HSE06 predicts that a Si vacancy near the interface of SiO2 on the polar faces of 4H-SiC (5.8 Å into the 4H-SiC from interface 1, the Si face, (0001), of 4H-SiC against SiO2, at a site bonded to 4 C) (remark: one site in one model; a metastable level; this method missed its lab check) has a transition level above valence band of 4H-SiC (-1/-2) of 2.33 eV, a transition level below conduction band of 4H-SiC (-1/-2) of 0.81 eV, a transition level above valence band of amorphous SiO2 (-1/-2) of 4.42 eV and a transition level below conduction band of amorphous SiO2 (-1/-2) of 3.06 eV.